RPBE ΔSCF on r2SCAN+rVV10 geometries gives a Hf atom (bonded to 4 N, and to O of the surface) of intact adsorbed Hf(NMe2)4 on Ru(0001) with a quarter monolayer of atomic oxygen adsorbed at hcp hollows in a (2×2) arrangement (adsorbate coverage of 0.99 per nm²) (remark: its lab check passed, but had no case like this; its calibration, in a metal, may not carry over; less sure for a transition metal in a compound) a Hf 4f7/2 core-electron binding energy (CEBE) from EF on a scale anchored to one measured line of 15.19 eV.